DFT results

With r2SCAN+rVV10, we obtain for RbNbOBr₂Cl₂ (#5) an energy separation between the two highest valence bands of 0.21 eV. With r2SCAN+rVV10, we obtain for YCl3·6H2O (P2/c) an energy separation between the two highest valence bands of 0.00 eV. Calculations on Tl₂BaNb₂O₇ (#12) with r2SCAN+rVV10 yield an energy separation between the two highest valence bands of 0.15 eV. Calculations on BaSnAs2 (I-42d) with r2SCAN+rVV10 yield an energy separation between the two highest valence bands of 1.33 eV. Calculations on C₇H₈IN (#19) with r2SCAN+rVV10 yield an energy separation between the two highest valence bands of 0.00 eV. With r2SCAN+rVV10, we obtain for CsYHgSe₃ (#63) an energy separation between the two highest valence bands of 0.06 eV. Calculations on BaZr₂F₁₀ (#15) with r2SCAN yield an energy separation between the two highest valence bands of 0.00 eV. With r2SCAN, we obtain for Cd2TiO4 (Fd-3m) an energy separation between the two highest valence bands of 0.00 eV. With r2SCAN+rVV10, we obtain for KTlSn₂Br₆ (#146) an energy separation between the two highest valence bands of 0.51 eV. With r2SCAN, we obtain for BaTi₅O₁₁ (#14) an energy separation between the two highest valence bands of 0.00 eV. With r2SCAN, we obtain for CsY₂Ag₃S₅ (#63) an energy separation between the two highest valence bands of 0.00 eV. Calculations on B5H9 (I4mm) with r2SCAN+rVV10 yield an energy separation between the two highest valence bands of 0.00 eV. With r2SCAN, we obtain for HoSeF (#62) an energy separation between the two highest valence bands of 0.28 eV. Calculations on NaLi₂Nb₃N₆ (#12) with r2SCAN yield an energy separation between the two highest valence bands of 0.00 eV. Calculations on SrAg₂SiS₄ (#23) with r2SCAN yield an energy separation between the two highest valence bands of 1.66 eV. Calculations on BeSeO4·4H2O (Cmce) with r2SCAN+rVV10 yield an energy separation between the two highest valence bands of 0.00 eV. With r2SCAN+rVV10, we obtain for RbSmGeSe₄ (#19) an energy separation between the two highest valence bands of 0.00 eV. With r2SCAN, we obtain for Na₃Sc₂InO₆ (#12) an energy separation between the two highest valence bands of 0.02 eV. Calculations on Ba₂PdPH (#11) with r2SCAN+rVV10 yield an energy separation between the two highest valence bands of 0.40 eV. With r2SCAN, we obtain for Mg₂SiO₄ (#122) an energy separation between the two highest valence bands of 0.00 eV. With r2SCAN, we obtain for Li₆B₄O₉ (#14) an energy separation between the two highest valence bands of 0.00 eV. Calculations on CsGaAsH (#156) with r2SCAN+rVV10 yield an energy separation between the two highest valence bands of 0.00 eV. With r2SCAN, we obtain for NaCaF3 (Pnma) an energy separation between the two highest valence bands of 0.00 eV. With r2SCAN, we obtain for Ag₂TaSbO₆ (#225) an energy separation between the two highest valence bands of 0.00 eV. Calculations on C₂₂H₁₂N₄ (#2) with r2SCAN+rVV10 yield an energy separation between the two highest valence bands of 0.64 eV. Calculations on C28H26N4O8 (P-1) with r2SCAN+rVV10 yield an energy separation between the two highest valence bands of 0.15 eV. Calculations on Ca₃Si₂As₄ (#15) with r2SCAN yield an energy separation between the two highest valence bands of 0.25 eV. With r2SCAN, we obtain for Na₂DyTmS₄ (#10) an energy separation between the two highest valence bands of 0.00 eV. With r2SCAN, we obtain for TbDyAg₂O₄ (#164) an energy separation between the two highest valence bands of 0.00 eV. Calculations on K₂CaCuBr₅ (#36) with r2SCAN+rVV10 yield an energy separation between the two highest valence bands of 0.00 eV. With r2SCAN, we obtain for LiTlHfF₆ (#163) an energy separation between the two highest valence bands of 0.33 eV. Calculations on C₁₁H₉N₅O (#4) with r2SCAN+rVV10 yield an energy separation between the two highest valence bands of 0.00 eV.